First-principles data

At the transition-state theory on HSE06-D3(BJ)//r2SCAN+rVV10 level, the reaction [C2H5O]* + MoF6 → F* + [C2H5O]MoF5 at a full inhibitor layer of ethanol (bound by EtOH + OH* → C2H5O* + H2O; 5.4 per nm²), less one molecule per cell, on amorphous Al2O3 surface bearing 7.2 OH groups per nm² (1.11 nm² cell, gas at 10 Pa) (remark: not checked against measurements; from a constrained structure, not a true saddle; one patch of a glass that a learned potential made; the slab has a lower form; with estimated vibrations) shows an activation energy for reaction out of the adsorbed state from the Arrhenius equation at 400 °C of 0.39 eV, a log10 of the rate constant from the adsorbed state in s⁻¹ at 400 °C of 10.3, a log10 k_r (reverse reaction, k_r in s⁻¹) at 400 °C of 2.0 and a log10 of the reaction probability per impingement at T = 400 °C of -4.2.
At the rev-vdW-DF2 level, the dissociation of adsorbed CH3C(CH2)(CH3)NH2 into adsorbed CH3C(CH)(CH3)NH2 and H on Cu(111) (remark: this method missed its lab check) shows a forward activation barrier from the adsorbed reactant of 1.15 eV.
At the rev-vdW-DF2 level, atomic F adsorbed on Si-terminated CoSi2(111) (remark: this method missed its lab check on binding energies) shows a harmonic free energy of adsorption at 10 Pa and 200 °C of -3.97 eV, a harmonic free energy of adsorption at 10 Pa and 300 °C of -3.76 eV and a harmonic free energy of adsorption at 10 Pa and 400 °C of -3.56 eV.
At the transition-state theory on ωB97M(2)//PBE0-D3(BJ) level, the gas-phase reaction Hf(NMe2)3(StBu) → Hf(NMe2)3(SH) + Me2C=CH2 (remark: not checked against measurements) shows a log10 of the high-pressure-limit rate constant in s⁻¹ at 200 °C of -11.1, a log10 of the high-pressure-limit rate constant in s⁻¹ at 300 °C of -6.7 and a log10 of the high-pressure-limit rate constant in s⁻¹ at 400 °C of -3.5.
At the optB88-vdW//PBE0-D3(BJ) level, the gas-phase reaction CH3CHO → CH3CO + H (remark: not checked against measurements) shows a reaction enthalpy at 298 K of 363.4 kJ/mol.
At the PBEsol + Boltzmann transport with a constant mean free path level, Al1 Hf2 in I4/mcm, No. 140 (r2SCAN structure) (remark: not checked against measurements) shows a [ρ(B) − ρ(0)]/ρ(0) (orbital, B ⊥ J, mean of three axes, Bλ = 100 T nm) of 2.3 %, a [ρ(B) − ρ(0)]/ρ(0) (orbital, B ⊥ J, mean of three axes, Bλ = 1000 T nm) of 49 %, a three-axis-averaged longitudinal orbital magnetoresistance at Bλ = 100 T·nm of 1.2 % and a three-axis-averaged longitudinal orbital magnetoresistance at Bλ = 1000 T·nm of 21 %.
At the B2GP-PLYP-D3(BJ)//ωB97X-D3(BJ) level, gaseous HfCp2(NH2)2 (name: diamidobis(cyclopentadienyl)hafnium) (remark: not checked against measurements) shows an ionization energy without geometry relaxation of 7.43 eV and an IP_ad of 7.18 eV.
At the DD-r2SCAN level, As on Si's site next to C on Si's site in diamond cubic Si in Fd-3m (net spin 0 μB at charge +1 and 1 μB at charge 0) (remark: the pair isn't bound at some charges; such values missed their lab check) shows an energy released on relaxing charge state +1 from the equilibrium geometry of charge state 0 to its own of 0.59 eV, a HR factor, q = +1, starting at the q = 0 geometry of 18, an effective vibrational energy ħΩ of the charge +1 state along the +1/0 configuration coordinate of 34 meV and an effective vibrational energy ħΩ of the charge 0 state along the +1/0 configuration coordinate of 21 meV.
According to PBEsol on r2SCAN geometries, the coherent twin boundary on (111) in Ag in Fm-3m (remark: not checked against measurements) has a fault energy per unit area of 12.5 mJ/m².
According to LAK on r2SCAN geometries, an O atom (bonded to 2 Ga and 1 Zn; 3.44 Å from the defect) at an O vacancy holding two H (charge 0; as two H on metals; the missing O was bonded to 2 In, 1 Ga and 1 Zn; nearest metals Ga at 1.8 Å, In at 2.2 Å, In at 2.3 Å, Zn at 2.3 Å and In at 3.6 Å) in amorphous InGaZnO4 (cooled at 270 K/ps) (remark: such values missed their lab check; a learned potential made the glass) has a ¹⁷O quadrupolar coupling constant C_Q of 5.14 MHz.
At the HSE06-D3(BJ)//r2SCAN+rVV10 level, the reaction Ga* + CF3COOH(g) → Ga(CF3COO)* + H* (on O) at a top Ga atom (originally bonded to 3 O) on pristine β-Ga2O3(010) (1.37 nm² cell) (remark: not checked against measurements; the surface is metastable, as it has a lower form) shows a reaction energy of ligand uptake of -3.41 eV.
According to PBEsol, randomly placed Ir atoms on Al sites in IrAl in Pm-3m (2.8 per 100 lattice sites, or 6% of the Al sites) (remark: a cell changed shape, which a film might not allow) has an rms displacement u_rms of atoms from their lattice sites of 0.13 Å and a largest principal strain against the perfect crystal at equal volume (in any cell, uncertain by up to 2 points) of 3.8 %.
At the r2SCAN+rVV10 level, the reaction O-H* + MoO2Br2 → O-MoO2Br* + HBr on TiN(111) capped by 1 ML O in the next-layer N positions, with one in three O bearing H (0.93 nm² cell) shows a Bader charge on the reacting H atom in the transition state of 0.34 e, a Bader charge on the reacting Mo atom in the transition state of 2.46 e and a Bader charge on the reacting Br atom in the transition state of -0.36 e.
According to r2SCAN, O-doped Σ3 (111)[1-10] symmetric tilt grain boundary in bcc Mo (one solute atom per 0.69 nm²) (remark: only its sign was checked against measurements) has a ΔW_sep per solute atom (Rice-Wang), solute at the most stable site of either fracture surface, negative for embrittlement of -0.85 eV and a segregation-induced change in ideal work of fracture per unit area, solute at its most stable site on either fracture surface of -0.20 J/m2.
According to r2SCAN, an O atom (bonded to 1 In and 3 Zn; 3.72 Å from the defect) at interstitial H (charge -1; as H on metal; nearest metals In at 1.8 Å, Zn at 2.3 Å, In at 2.8 Å, Zn at 3.0 Å and Zn at 3.1 Å) in amorphous In-Ga-Zn oxide (In:Ga:Zn = 4:2:3) (remark: not checked against measurements; a learned potential made the glass; usually not the lowest form at this charge; without the cell's charged background, about 0.2 eV higher per unit of positive charge; with the core hole its sign may differ) has an initial-state oxygen 1s core-electron binding energy minus its mean value in the film without defects of 0.19 eV and a change in the atom's initial-state O 1s binding energy on introducing the defect of 0.03 eV.
According to r2SCAN+rVV10//rev-vdW-DF2, Rh(CH2CHCHCH2)Cp adsorbed on Rh(111) (remark: the same calculation in rev-vdW-DF2 missed its lab check on binding energies; some starts fell apart, so it may be short-lived; the slab's lower magnetic state isn't used) has a harmonic free energy of adsorption at 10 Pa and 200 °C of -1.98 eV, a harmonic free energy of adsorption at 10 Pa and 300 °C of -1.71 eV and a harmonic free energy of adsorption at 10 Pa and 400 °C of -1.43 eV.
At the HSE06 on r2SCAN geometries level, a Ga atom (bonded to 6 O; to 5 O without the defect; 3.99 Å from the defect) at interstitial H (charge -1; as H on metal; nearest metals In at 1.8 Å, Ga at 1.9 Å, Zn at 3.3 Å, In at 3.4 Å and In at 3.4 Å) in amorphous 2:2:1 indium-gallium-zinc oxide (remark: such values missed their lab check; a learned potential made the glass; usually not the lowest form at this charge; includes a lasting rearrangement of the glass) shows a ⁷¹Ga quadrupole coupling constant (C_Q) of 10.3 MHz.
According to r2SCAN, Sb substituting for N (Sb_N) in wurtzite GaN (net spin 1 μB at charge +1 and 0 μB at charge 0) (remark: such values missed their lab check) has an energy released on relaxing charge state +1 from the equilibrium geometry of charge state 0 to its own of 0.39 eV, a HR factor, q = +1, starting at the q = 0 geometry of 9.0, an effective vibrational energy ħΩ of the charge +1 state along the +1/0 configuration coordinate of 33 meV, an energy released on relaxing charge state 0 from the equilibrium geometry of charge state +1 to its own of 0.45 eV, a HR factor, q = 0, starting at the q = +1 geometry of 9.8 and an effective vibrational energy ħΩ of the charge 0 state along the +1/0 configuration coordinate of 37 meV.
At the r2SCAN+rVV10 level, SiH3(NMe2) adsorbed on amorphous HfO2 with 6.7 OH per nm² (coverage 0.84 per nm², intact) (remark: one small patch, and a learned potential made the glass) shows a shortest bond from adsorbate N to surface Hf of 2.60 Å, a maximum adsorption-induced Si–N bond length change of 0.069 Å and a maximum adsorption-induced C–N bond length change of 0.027 Å.
At the scalar-relativistic MP2 level, an isolated pair of neutral Y and I atoms (lowest electronic state found, head-on collision, by centre-of-mass energy) (remark: not checked against measurements; less sure, as one determinant describes the pair poorly) shows an internuclear separation at closest approach for E = 100 eV of 1.261 Å.
According to r2SCAN+rVV10, a C atom (in C6H18N3Si; bonded to 3 H and N; C-N 1.45 Å) of reacted SiH(NMe2)3 (split into C6H18N3Si (on Ir) and H (on Ir)) on bare Ir(111) (coverage 0.98 per nm²) (remark: other products may be lower) has a smallest bond length d(C–H) of 1.09 Å, a maximum bond distance r_max(C–H) of 1.10 Å and a z coordinate relative to the highest non-hydrogen atom of the slab without adsorbate of 3.8 Å.
According to r2SCAN+rVV10, a free-standing (011) film of 8 cation layers cut from polar orthorhombic (Pca21) Hf0.5Zr0.5O2 (polar axis c, Hf and Zr in alternate planes, with 1 NH3 taken up on each face per 37 Å² cell) (remark: not checked against measurements; it may have no barrier to the lower form; sensitive to the arrangement of H; only metastable; the k-mesh can miss a band edge) has an IP of the P+ surface of 3.70 eV, an ionization potential of the negatively polarized surface of 5.78 eV, an electron affinity (positive polarization face) of 1.71 eV, an electron affinity of the negative polar surface of 3.79 eV and a calculated E_g (counting any surface states) of 1.99 eV.
At the r2SCAN+rVV10//rev-vdW-DF2 level, the reaction Co(acac)3(g) + 3/2 SiH3Cl(g) → CoSi(s) + 9/4 CH3CHCHC(CH3)O(g) + 1/2 SiHCl3(g) + 15/4 CO(g) + 7/2 H2(g) (acac: acetylacetonate) (remark: this method missed its lab check, putting depositions too far uphill) shows a reaction energy (electronic) of 6.23 eV, a reaction Gibbs energy at 200 °C with all gaseous species at partial pressures of 1 bar of -0.03 eV, a reaction Gibbs energy at 300 °C with all gaseous species at partial pressures of 1 bar of -1.17 eV and a reaction Gibbs energy at 400 °C with all gaseous species at partial pressures of 1 bar of -2.30 eV.
At the r2SCAN+rVV10 level, the 180° domain wall parallel to (11-20) in MgSe (wurtzite, P6_3mc) (the armchair inversion boundary, at +3% biaxial strain across the polar axis) (remark: not checked against measurements; small changes of the gap are unreliable) shows a calculated E_g (of a single domain, on the supercell's k-mesh) of 2.96 eV, a calculated E_g (with the walls, on the supercell's k-mesh) of 2.92 eV, a valence band maximum relative to that of a single domain of 0.05 eV and a conduction band edge relative to a single domain's of 0.00 eV.
According to RPBE//rev-vdW-DF2, the Ru(CH3C(CH)C(CH2)CH3) moiety bound to the (10-11) face of elemental ruthenium (remark: the same calculation in rev-vdW-DF2 missed its lab check) has a formation energy (reference species: Ru(s), CH4(g), H2(g)) of 6.55 eV.
At the HSE06 level, an adatom of O on free-standing monolayer SnO (remark: such sites, shapes and spins missed their lab check) shows a M_tot (spin only, q = +2) of 0.0 Bohr magnetons, a M_tot (spin only, q = +1) of 1 Bohr magnetons, a M_tot (spin only, q = 0) of 0.0 Bohr magnetons, a M_tot (spin only, q = -1) of 1 Bohr magnetons and a M_tot (spin only, q = -2) of 0.0 Bohr magnetons.
According to ωB97M-V//ωB97X-D3(BJ), the gas-phase dissociation InPhCl2⁻ → InCl2⁻ + Ph (remark: not checked against measurements) has a dissociation energy (T = 0 K) of 1.56 eV.
At the HSE06 on r2SCAN+rVV10 geometries level, wurtzite-structure GaN with 8.33% of its cation sites occupied by Sc ((0001) film at 0% biaxial strain, one quasi-random Ga44Sc4N48 cell, uniform polarization reversal through the layered hexagonal structure) (remark: not checked against measurements) shows a polarization reversal barrier of 515.0 meV per formula unit.
According to PBEsol, a surface Zr vacancy on L1_2-Zr3Al(110) with Al/Zr termination (ideal cut, lowest-energy termination) (remark: not checked against measurements; its lowest form is Al vacancy plus Al on Zr's site; this ideal face wouldn't be stable in equilibrium) has an effective energy of formation at 300 °C with respect to the bulk stoichiometric crystal of 0.32 eV.
According to RPBE//r2SCAN+rVV10, the reaction GeH2* → GeH* + H* (decomposition of an adsorbed fragment; the group's H moves to a surface Si atom that is two bonds from its site) bridging the two atoms of one dimer (Si and Si) on otherwise clean Si0.5Ge0.5(001)-2×1, strained to the lattice of Si (−2.0%) (2.36 nm² cell) (remark: r2SCAN+rVV10 missed its lab check on barriers; one random arrangement of the alloy) has an activation energy of 0.76 eV and a reverse activation energy of 0.90 eV.
According to harmonic transition-state theory on RPBE//rev-vdW-DF2, the reaction Al(CH3CH(CH2)CH3)(CH3CH(CH3)O)* → Al(CH3CH(CH3)O)* + CH3CH(CH2)CH3* on Al-terminated γ-TiAl(110) has a log10 of the forward rate coefficient in s⁻¹ at 200 °C of 3.6, a log10 of the forward rate coefficient in s⁻¹ at 300 °C of 5.2, a log10 of the forward rate coefficient in s⁻¹ at 400 °C of 6.3 and a log10 k_b (s⁻¹ per site, unit coverages) at 300 °C of 8.9.
According to r2SCAN+rVV10//rev-vdW-DF2, the reaction Al(CH3CH(CH2)CH3)(MeCp)* → Al(MeCp)* + CH3CH(CH2)CH3* on Al/Sc-terminated Al3Sc(111) (remark: this method puts whole depositions too far uphill) has an energy change of the surface reaction, each species adsorbed on its own of -0.31 eV.